With GFN1-xTB (tight binding), we obtain for monoclinic WMoS3Se [Cm, No. 8] (+1.5% biaxial (100) strain at constant perpendicular cell length) (remark: doubtful: it relaxed to a cell whose proportions differ from the given one's by over 8%) a directionally averaged hole effective mass (harmonic mean) of 0.801 mₑ, an E_strained − E_unstrained of 5.019 meV per atom and a mean in-plane stress σ_∥ (positive = tensile) of 2.949 GPa.